Computed values

At the r2SCAN+rVV10 level, In_2 on single-layer MoS2 (most favorable lying-down configuration) shows a min. d(In–In), intracluster of 3.25 Å, a closest contact with a surface S atom of 2.73 Å, a qB(cluster) of 0.84 e, a Σm_Hirshfeld over the cluster atoms (spin only) of 0.8 μ_B and a cluster–support adhesion energy, E_adh (gas-phase cluster fixed in the adsorbed geometry as reference, positive for binding) of 1.52 eV.
At the r2SCAN+rVV10 level, cluster of 6 In atoms on Ta(110) (most favorable lying-down configuration) shows a min. d(In–In), intracluster of 2.96 Å, a closest contact with a surface Ta atom of 2.91 Å, a qB(cluster) of -1.06 e, a Σm_Hirshfeld over the cluster atoms (spin only) of 0.0 μ_B and a cluster–support adhesion energy, E_adh (gas-phase cluster fixed in the adsorbed geometry as reference, positive for binding) of 12.02 eV.
At the DFT (PBEsol) level, In_2/TiN(111)-Ti (clean surface, Ti-terminated) (most favorable lying-down configuration) (remark: the slab's magnetism may be an artefact) shows a min. d(In–In), intracluster of 2.98 Å, a closest contact with a surface Ti atom of 2.83 Å, a qB(cluster) of -0.86 e, a Σm_Hirshfeld over the cluster atoms (spin only) of 0.0 μ_B and a cluster–support adhesion energy, E_adh (gas-phase cluster fixed in the adsorbed geometry as reference, positive for binding) of 5.34 eV.
At the r2SCAN+rVV10 level, cluster of 6 In atoms on Mo(110) (lowest-energy non-flat-lying structure) shows a min. d(In–In), intracluster of 2.90 Å, a closest contact with a surface Mo atom of 2.69 Å, a qB(cluster) of -0.10 e, a Σm_Hirshfeld over the cluster atoms (spin only) of 0.0 μ_B and a cluster–support adhesion energy, E_adh (gas-phase cluster fixed in the adsorbed geometry as reference, positive for binding) of 12.19 eV.